{"compound": "α-cristobalite SiO2(101) surface with 4.9 single silanol groups per nm²", "system": "band of the antisymmetric C-H stretch of CH3 bonded to O (6 modes per cell) at the reacting site before the step O-Hf(OMe)3* + H2S → O-Hf(OMe)2(SH)* + MeOH (earlier: Hf(OMe)4 monomer binds at O-H and loses OMe as MeOH), slab model with a cell area of 1.6 nm²", "method": "r2SCAN+rVV10", "remark": "such values missed their lab check in r2SCAN+rVV10", "harmonic band position averaged over modes with intensities as weights [cm^-1]": 3063, "Morse-corrected vibrational frequency [cm^-1]": 2931, "ω_harm (D in place of H) [cm^-1]": 2272}
{"compound": "β-Si3N4(0001) with 6.0 NH2/nm² and 6.0 NH/nm²", "system": "loss peak (mostly the N-H stretch of hydrogen-bonded NH2 bonded to Hf and Si) in the infrared difference spectrum (after less before, reacting groups only, field normal to the surface, 20 cm-1 line width) of the step N-H* + N-HfCl3* → (N)2HfCl2* + HCl (earlier: HfCl4 binds at N-H and loses Cl as HCl), slab model with a cell area of 1.5 nm²", "method": "r2SCAN+rVV10", "remark": "such values missed their lab check in r2SCAN+rVV10; the product may have lower forms", "harmonic wavenumber [cm^-1]": 3320}
{"compound": "hydroxylated monoclinic HfO2(-111), with 2.3 terminal OH and 2.3 bridging OH per nm²", "system": "band of the O-H stretch of hydrogen-bonded OH bonded to two Hf (3 modes per cell) at the reacting site before the step O-H* + TiCl4 → O-TiCl3* + HCl, 1.3 nm² cell", "method": "DFT-PBEsol", "remark": "such values missed their lab check in r2SCAN+rVV10", "harmonic band position averaged over modes with intensities as weights [cm^-1]": 2681}
{"compound": "Si(100)-(2×1):H,NH2 (one of each per dimer, NH2 at the same end of every dimer in a row)", "system": "band of the wag of NH2 bonded to Si (the higher in wavenumber of 2 such; one mode per cell) at the reacting site after the step N-H* + MoO2Cl2 → N-MoO2Cl* + HCl, slab model with a cell area of 1.2 nm²", "method": "DFT-PBEsol", "remark": "the product may have lower forms", "harmonic wavenumber [cm^-1]": 645}